According to WC, a (112̄0)-oriented surface of AlGaInP₃ in P3m1 (d_slab = 8.0 Å) (remark: doubtful: it includes the strain energy of another functional's geometry) has a surface energy per unit area of 0.8 J m⁻².
At the SCAN level, CoRuMoTi₃ in P4mm (biaxially strained by +0.5% in the (001) plane) shows a DOS near E_F (about ±0.4 eV) of 0.684 states/eV per atom, a DOS spin polarization near E_F of 10.83 % and a largest local spin magnetic moment μ_spin of 1.296 μ_B.
At the GGA-PBE level, ZnMgHg₂Cd₆Te₁₀ in Pm shows a calculated energy gap of 0.3 eV.
At the DFT-LDA level, a slab cut parallel to the (110) plane of CuY (approx. thickness 7 Å, Zr instead of the outermost Y) (remark: doubtful) shows a vacuum work function of 4.0 eV.
According to GGA-PBE, a 2D sheet of Ga₂In₂TeSe₃ has a calculated energy gap of 1.6 eV.
According to GGA-PBE, Sn₃GeF₈ in C2 has an electron effective mass of 0.71 m0.
According to GGA-PBEsol, the (100) surface of TaMoGe2Si2 in C2/m (8.1 Å film) has a surface energy per unit area of 1.9 J m⁻².
At the PET-OMat-S (machine-learned potential) level, a neutral phosphorus monovacancy (VP) in 3C-GaP (gallium-rich, 32 atoms/cell) shows a formation energy of 2.3 eV.